DFT results

Sb2SSeTe in R3m, rhombohedral, (0001) in-plane biaxial strain of +1.5%, no out-of-plane cell relaxation
functional: PBE+D3
electron effective mass m*: 0.27 mₑ

In6P5As in Cm, monoclinic, +2% [001] uniaxial strain, lateral dimensions fixed
functional: PBEsol
remark: doubtful: the gap is so narrow that the bands may be inverted
electron effective mass m*: 0.03 mₑ

Y2Sc3Al2InN8 in Pmm2, orthorhombic, +3.6% shear, axes [100] and [010]
functional: r²SCAN
electron effective mass m*: 0.35 mₑ

NaLaZr2O6 in P4/mmm
functional: PBEsol
remark: doubtful
electron effective mass m*: 0.58 mₑ

KInSe2 in I-42d, tetragonal
functional: PBEsol
electron effective mass m*: 0.24 mₑ

In5ScN6 in P31m
functional: r²SCAN
electron effective mass m*: 0.15 mₑ

WMoS4, sheet, -2% uniaxial strain in its plane, at right angles to a shortest lattice vector
functional: r²SCAN
electron effective mass m*: 0.40 mₑ

La2YScO6 in Amm2, orthorhombic, 10 GPa
functional: LDA
remark: doubtful
electron effective mass m*: 0.99 mₑ

AlNbO4 in P-4m2, on the lattice of ScNbO4
functional: rSCAN
remark: doubtful
electron effective mass m*: 0.72 mₑ

MnBiSbTe4, sheet, +1.2% biaxial strain in its plane
functional: r²SCAN+rVV10
electron effective mass m*: 0.12 mₑ

CdZn3Se2Te2 in Pm, +2.4% biaxial strain in the (001) plane
functional: r²SCAN
electron effective mass m*: 0.10 mₑ

K2TaNbO6 in R3m, rhombohedral
functional: PW91
electron effective mass m*: 0.59 mₑ